Computed values

- Zr6RuO (P-1), (121) surface: r2SCAN surface energy γ 1.85 J/m2
- ZrCu8Cd3 (#160), (0001) surface plane: r2SCAN surface energy γ 1.26 J/m2
- Ti3Te2 (I4/mmm), (001) surface: r2SCAN+D4 surface energy γ 0.17 J/m2
- CdSiSb2 (#122), (110) surface plane: r2SCAN+rVV10 surface energy γ 0.62 J/m2
- Ca16Ge15O46(CO2) (#2), (101) surface plane: r2SCAN surface energy γ 0.97 J/m2
- Ti2Si (#140), (112) surface plane: LDA surface energy γ 2.53 J/m2
- CsAsSe2 (#14), (10-2) surface plane: r2SCAN+rVV10 surface energy γ 0.28 J/m2
- Mo8ClF47 (#107), (310) surface plane: r2SCAN+rVV10 (remark: perhaps lowered by a distortion) surface energy γ 0.03 J/m2
- Nd2ZnSb4 (#115), (110) surface plane: r2SCAN+rVV10 surface energy γ 0.86 J/m2
- Zr3O3N2 (#63), (023) surface plane: r2SCAN surface energy γ 1.18 J/m2
- Zr3SnN (Cmcm), (011) surface: r2SCAN surface energy γ 1.76 J/m2
- La2PdCu5 (#11), (211) surface plane: r2SCAN (remark: perhaps lowered by a distortion) surface energy γ 1.06 J/m2
- Ti3Pd5 (P4/mmm), (111) surface: r2SCAN surface energy γ 1.79 J/m2
- Sc7As2Te2 (#44), (010) surface plane: r2SCAN surface energy γ 0.81 J/m2
- Y3BiS6 (#11), (001) surface plane: r2SCAN surface energy γ 0.40 J/m2
- Zr5Ir3 (#193), (10-10) surface plane: r2SCAN surface energy γ 1.92 J/m2